DFT results

Pt7Au (space group Fm-3m, no. 225)
functional: DFT (PBEsol)
volume: 15.3 Å³/atom

cubic boron arsenide (space group F-43m, no. 216), (001) in-plane biaxial strain of +0.5%
functional: HSE06@PBE
calculated band gap: 1.75 eV
measured: unstrained BAs (zincblende, F-43m): band gap = 1.82 eV

Pb2ZrTaO6 (space group Fm-3m)
functional: MACE-MPA-0 (machine-learned potential)
volume: 14.3 Å³/atom

CoRuGeSi (space group P21)
functional: DFT-LDA
calculated band gap: 0.00 eV